Simulation summary

| Compound | Space group | Case | Functional | Result |
|---|---|---|---|---|
| beta-Si₂Sr | - | - | DFT-r2SCAN | D(E) averaged from about 0.2 eV below to about 0.2 eV above EF 0.270 states/eV per atom |
| O₄TiV | I4̄m2 | (100) face, 7.5 Å slab | DFT-PBE | D(E) averaged from about 0.2 eV below to about 0.2 eV above EF 0.347 states/eV per atom; spin polarization P close to the Fermi level 70.67 %; largest atomic spin magnetic moment 0.775 Bohr magnetons |
| IPPt | P3m1 | two-dimensional crystal, 4L | DFT (LDA) | D(E) averaged from about 0.2 eV below to about 0.2 eV above EF 0.375 states/eV per atom |
| Na | Pm3̄n | (001) face, 10.8 Å slab | PW91 | D(E) averaged from about 0.2 eV below to about 0.2 eV above EF 0.532 states/eV per atom |
| TiGeSb | - | (100) film, about 7 Å thick | DFT-PBEsol | D(E) averaged from about 0.2 eV below to about 0.2 eV above EF 0.750 states/eV per atom |
| fcc Ag | - | (111) face, 12.0 Å slab | DFT (LDA) | D(E) averaged from about 0.2 eV below to about 0.2 eV above EF 0.260 states/eV per atom |
| NZr | P6₃/mmc | - | revPBE | D(E) averaged from about 0.2 eV below to about 0.2 eV above EF 0.356 states/eV per atom; mean carrier speed at the Fermi energy 4.747 10⁵ m/s |
| Ni3Sb | Pmmn | - | DFT-PBE | D(E) averaged from about 0.2 eV below to about 0.2 eV above EF 0.775 states/eV per atom |